Calculated properties

- elementary step CoH(PF3)4* → Co(PF3)4* + H* on CoSi(100) (Co/Si termination, I precoverage 3.8 nm⁻²), 1.56 nm² cell: r2SCAN+rVV10//rev-vdW-DF2 (remark: the same calculation in rev-vdW-DF2 missed its lab check on clean surfaces' barriers; the search may have missed a lower arrangement of the layer; any barrier to entering the layer is left out; the slab's lower magnetic state isn't used) ETS relative to the gas-phase reactant -0.08 eV
- dissociation of adsorbed (CH3)3CNH2 into CH3C(CH2)(CH3)NH2* and H* on Ru(0001) bearing 1.3 hexafluoroacetylacetonate per nm², 1.59 nm² cell, hfac: hexafluoroacetylacetonate: optB88-vdW//rev-vdW-DF2 (remark: the same calculation in rev-vdW-DF2 missed its lab check on clean surfaces' barriers; any barrier to entering the layer is left out) ETS relative to the gas-phase reactant -1.54 eV
- Ti(C6H6)2(ads) → Ti(C6H6)(ads) + C6H6(ads) on Si-terminated TiSi2(111) (C54 phase) precovered with 7.7×10¹⁴ CH3 per cm², 1.82 nm² cell: RPBE//rev-vdW-DF2 (remark: the surface itself rearranges) ETS relative to the gas-phase reactant 2.51 eV
- SiH3N(CH3)2* → SiH2N(CH3)2* + H* on F-precovered, Si-terminated TaSi2(10-12) (15.7 F/nm²), 1.53 nm² cell: r2SCAN+rVV10//rev-vdW-DF2 (remark: the same calculation in rev-vdW-DF2 missed its lab check on clean surfaces' barriers; the layer has a lower arrangement that the search missed; the barrier may be too high, as the path starts above the reactants' lowest state; the surface itself rearranges; counts from the reactant's rearranged layer; the top may be too high, as its layer is in a higher form than the reactant's; the search may have missed a lower arrangement of the layer; may include a further rebuilding of the surface; any barrier to entering the layer is left out) ETS relative to the gas-phase reactant 0.06 eV
- reaction Mo(CO)6* → Mo(CO)5* + CO* on Si-terminated tetragonal MoSi2(112) precovered with 4.8 H per nm², 1.65 nm² cell: optB88-vdW//rev-vdW-DF2 (remark: the same calculation in rev-vdW-DF2 missed its lab check on clean surfaces' barriers; any barrier to entering the layer is left out) ETS relative to the gas-phase reactant 0.11 eV
- reaction Rh(CH2CHCHCH2)(Cp)* → Rh(CH2CHCHCH2)* + (Cp)* on Rh(111) precovered with 5.7 NH per nm², 1.57 nm² cell: r2SCAN+rVV10//rev-vdW-DF2 (remark: the same calculation in rev-vdW-DF2 missed its lab check on clean surfaces' barriers; the slab's lower magnetic state isn't used) ETS relative to the gas-phase reactant -1.37 eV, transition-state destabilization relative to the clean surface, both energies referenced to the gas (positive = less stable) 1.91 eV
- reaction Ru(chd)(CO)3* → Ru(chd)(CO)2* + CO* on Al-terminated RuAl(100) precovered with 22.3 Ru per nm², 1.61 nm² cell, chd: 1,3-cyclohexadiene: r2SCAN+rVV10//rev-vdW-DF2 (remark: the same calculation in rev-vdW-DF2 missed its lab check on clean surfaces' barriers; the barrier may be too high, as the path starts above the reactants' lowest state; may include the slab's own magnetism; the search may have missed a lower arrangement of the layer) ETS relative to the gas-phase reactant -5.01 eV
- Ir(acac)(CO)2_ad → Ir(CH3C(O)CC(CH3)O)(CO)2_ad + H_ad on iridium (211) bearing 7.7 preadsorbed CO per nm², 1.82 nm² cell, acac: acetylacetonate: RPBE//rev-vdW-DF2 (remark: the barrier may be far too high, as the path may not begin at the reactant's lowest pose) ETS relative to the gas-phase reactant 2.58 eV, transition-state destabilization relative to the clean surface, both energies referenced to the gas (positive = less stable) 3.62 eV